Calculated properties

At the HSE06 on r²SCAN+rVV10 geometries level, antipolar orthorhombic (Pbca) Hf0.5Zr0.5O2 with Ga on 6.25% of the cation sites and compensating vacancies on 1.56% of the O sites (clamped to the polar phase's (111) plane at -1% biaxial strain, in its own lowest orientation, one quasi-random Hf15Zr15Ga2O63 cell) (remark: not checked against measurements) shows a computed bandgap energy (counting any defect levels) of 5.15 eV.